DFT results

## Be-doped Si (Fd-3m, 3.9×10²⁰ cm⁻³, 0.781 at.% substitutional Be), neutral dopants in a periodic supercell, undoped r2SCAN lattice parameters, without SOC
r2SCAN meta-GGA results
remark: not checked against measurements; the mass is rough, as the band is strongly mixed
v_doped/v_undoped (band velocity at the Fermi surface, supercell folding corrected): 0.93